Simulation summary

a mean-field microkinetic model on optB88-vdW//rev-vdW-DF2 (worse than guessing on published processes) run on thermal ALD of Ru on Ru(0001) from Ru(dmpd)2, then O2, then H2, doses: 10 Pa for 2 s then 100 Pa for 10 s then 100 Pa for 10 s, with 5 s purges, dmpd: 2,4-dimethylpentadienyl (remark: this model missed its lab check; the model has no sink for the precursor's carbon, so any that stays limits growth) finished: low-temperature edge of the ALD window for temperatures scanned from 50 to 400 °C = 225 °C
a mean-field microkinetic model on optB88-vdW//rev-vdW-DF2 (worse than guessing on published processes) run on thermal ALD of Ir on Ir(111) from Ir(C2H4)2(acac), then O2, then NH3, doses: 10 Pa for 2 s then 100 Pa for 10 s then 100 Pa for 10 s, with 5 s purges, acac: acetylacetonate (remark: this model missed its lab check; the model has no sink for the precursor's carbon, so any that stays limits growth) finished: low-temperature edge of the ALD window for temperatures scanned from 50 to 400 °C = 225 °C
a mean-field microkinetic model on r²SCAN+rVV10//rev-vdW-DF2 (worse than guessing on published processes) run on thermal Rh ALD on Rh(111) using a Rh(EtCp)(CO)2/O2/H2 pulse sequence, doses: 10 Pa for 2 s then 100 Pa for 10 s then 100 Pa for 10 s, with 5 s purges (remark: this model missed its lab check; the model has no sink for the precursor's carbon, so any that stays limits growth; the slab's lower magnetic state isn't used) finished: low-temperature edge of the ALD window for temperatures scanned from 50 to 400 °C = 175 °C